First-principles data

We ran PBEsol + Landauer transport on the bcc Mo Σ3 (111)[11̄0] symmetric tilt GB with W at the boundary (Mo-site substitution, solute areal density 1.45 nm⁻²) (remark: the same calculation in r2SCAN missed its lab check on pure metals' clean boundaries; the solute hardly binds there; the solute's site lies off the boundary plane; may not be converged) and found that its specific resistance added to the clean boundary's is 0.010 fΩ m², its specific resistance is 0.783 fΩ m², its mean electron reflection probability is 49.5 % and its Landauer conductance per area is 0.6325 ×10¹⁵ S/m².
We ran r²SCAN + Landauer transport on interstitial O at the asymmetric 35.4° grain boundary (1 -4 1)/(-11 -4 5) (Σ27) in fcc Cu (site ranked 12 of 91 from the most stable by a learned potential, 1.23 solute atoms per nm²) (remark: this method missed its lab check on pure metals' clean boundaries; the solute changed the boundary's structure) and found that its specific resistance added to the clean boundary's is 0.129 fΩ m², its specific resistance is 0.296 fΩ m², its mean electron reflection probability is 25.1 % and its Landauer conductance per area is 0.8469 ×10¹⁵ S/m².
When interstitial O at the asymmetric 53° grain boundary (12 -10 -2 3)/(-4 -6 10 13) in hcp Ru (site ranked 2 of 161 by stability with a machine-learned interatomic potential (1 = most stable), 0.77 solute atoms/nm²) is calculated with PBEsol + Landauer transport (remark: the same calculation in r2SCAN missed its lab check on pure metals' clean boundaries), the specific resistance added to the clean boundary's is 0.013 fΩ m², the specific resistance is 0.800 fΩ m², the mean electron reflection probability (incident from the (12 -10 -2 3) grain) is 52.2 %, the mean electron reflection probability (incident from the (-4 -6 10 13) grain) is 59.4 % and the Landauer conductance per area is 0.6973 ×10¹⁵ S/m².
When Ti substituting for Al at the Σ3 (111)[11̄0] symmetric tilt grain boundary in CsCl-type NiAl (with 7.04 solute atoms per square nanometre) is calculated with PBEsol + Landauer transport (remark: the same calculation in r2SCAN missed its lab check on pure metals' clean boundaries; may not be converged), the specific resistance added to the clean boundary's is 0.625 fΩ m², the specific resistance is 1.30 fΩ m², the mean electron reflection probability is 58.6 % and the Landauer conductance per area is 0.4490 ×10¹⁵ S/m².